Simulation summary

Within HSE06 on r2SCAN geometries, Ge on Si's site at the C core of the basal 90° Shockley partial in SiC [P63mc] (4H polytype, Burgers vector 1/3⟨1-100⟩, line along ⟨11-20⟩, glide plane (0001), core structure: glide set, with the single-period reconstruction, one defect per 12.3 Å of line) (remark: the same calculation in r2SCAN missed its lab check in Si) is found to have a binding energy to the dislocation in charge state 0 (positive = attractive) of 0.26 eV.

Within DFT-r2SCAN, interstitial Zn at the perfect screw dislocation in GaAs [F-43m] (Burgers vector 1/2⟨110⟩, line along ⟨110⟩, core structure: glide set, reconstructed with a double period, one defect per 16.0 Å of line) (remark: this method missed its lab check in Si) is found to have a binding energy to the dislocation (positive = attractive) at a Fermi level 0.14 eV above the VBM of 1.53 eV and a binding energy to the dislocation (positive = attractive) at a Fermi level 0.79 eV above the VBM of 2.35 eV.

Within HSE06 on r2SCAN geometries, Cu_In at the In core of the 90° Shockley partial dislocation in indium phosphide [F-43m] (Burgers vector 1/6⟨112⟩, line along ⟨110⟩, glide plane (111), core structure: glide set, with the double-period reconstruction, one defect per 16.7 Å of line) (remark: the same calculation in r2SCAN missed its lab check in Si) is found to have a defect–dislocation binding energy (>0 attractive), Fermi level 64% up the band gap, core charge 0, bulk charge -2 of 1.37 eV and a binding energy to the dislocation in charge state 0 (positive = attractive) of 2.24 eV.